First-principles data

Task: estimate the transition-state theory on r²SCAN+rVV10 result for the reaction Ta-O + H2 → Ta-H + H-O of one molecule with one Ta-O bond in Ta2O5 in non-crystalline form (attack on Ta bonded to 6 O, cleaving one typical 2.05 Å bond to O that links 3 Ta, at 108° and 124° to that bond) (remark: not checked against measurements; a learned potential made the glass; the search is unsure in glasses with a metal; reducing the cations instead may be far more favourable; rough, as the saddle's unstable mode wasn't resolved; the attacked bond doesn't fully break; a higher saddle may lie on the way; no tunnelling or back reaction).
Answer: log10 of the rate constant in s⁻¹ (once the molecule is beside the bond, 400 °C) 2.4, log10 of the rate per bond in s⁻¹ (in equilibrium with the gas at 1 bar, 400 °C) -8.6, log10 of the rate constant in s⁻¹ (once the molecule is beside the bond, 900 °C) 6.4 and log10 of the rate per bond in s⁻¹ (in equilibrium with the gas at 1 bar, 900 °C) -2.4

Q: What does r²SCAN on r²SCAN+rVV10 geometries give for Gd in place of Hf at the 180° domain wall on (100) in polar orthorhombic (Pca21) HfO2 (with the tetragonal pattern reversed and the polar layers in register, charge -1, defect at (0, 0, 0) of the non-polar parent's cell, one defect per 51 Å² of wall) (remark: not checked against measurements; uncorrected for its images' field, which can attract the wall)?
A: The binding energy to the wall (positive if they attract) is 0.220 eV and the size of its energy difference between the two domains is 0.003 eV.

Task: estimate the r²SCAN+rVV10 result for the reaction Si2H6(g) → Si2H5* + H* (dissociative adsorption; Si2H5 goes to the Ge atom and H to the Ga atom) at the two atoms of one dimer (bare Ge and bare Ga) on clean Ge(001)-2×1 (2.56 nm² cell).
Answer: zero-point correction to the activation barrier (from the adsorbed state) -0.03 eV, zero-point correction to the transition-state energy (relative to the separated reactants) -0.02 eV, zero-point correction to the adsorption energy before reaction 0.02 eV and zero-point correction to the reaction energy (from the separated reactants to the product) 0.00 eV

Q: What does r²SCAN+rVV10 give for a surface O atom (bonded to Si, and to Hf of the adsorbate; 0.3 Å below the adsorbate-free surface's top heavy atom) beside the adsorbed product of the step O-HfBr3* + NH3 → O-HfBr2(NH2)* + HBr (earlier: HfBr4 binds at O-H and loses Br as HBr) on SiO2(101) (α-cristobalite, single SiOH: 4.9 nm⁻²) (coverage 0.61 × 10¹⁴ cm⁻²) (remark: the product may have lower forms)?
A: The bond length O-Si is 1.61 Å and the bond length O-Hf (to the adsorbate) is 1.93 Å.

Task: estimate the r2SCAN result for lanthanum-doped wurtzite Al0.67Sc0.33N (8.33% of cation sites) ((0001) film, 0% biaxial strain, one Al28Sc16La4N48 SQS) (remark: not checked against measurements).
Answer: longitudinal sound speed along c at open circuit 8.16 km/s

Q: What does ωB97M-V//ωB97X-D3(BJ) give for the gas-phase dissociative ionization e⁻ + CoMe(CO)4 → CoMe(CO)3⁺ + CO + 2 e⁻ (remark: not checked against measurements; far from the other functionals; the double hybrid and the other functionals disagree)?
A: The thermochemical threshold energy at 0 K is 8.11 eV.

Q: What does r2SCAN give for an O atom (bonded to 1 In, 1 Ga and 2 Zn at 1.89 to 2.52 Å) in amorphous In-Ga-Zn-O (In:Ga:Zn = 2:1:3) (defect-free, melt-quenched sample 1) (remark: such values missed their lab check; a learned potential made the glass; the sign means little, as η is near 1)?
A: The quadrupole coupling C_Q of ¹⁷O is 3.41 MHz and the field-gradient asymmetry η is 0.91.

Q: What does HISS give for an O vacancy occupied by two H atoms in amorphous InGaZnO4 with a cooling rate of 3 K ps⁻¹ (remark: a learned potential made the glass; not checked against measurements)?
A: The standard deviation over sites of the transition level (+2/0) is 0.24 eV and the standard deviation over sites of the transition level (+2/0, after any downhill hop at each charge) is 0.28 eV.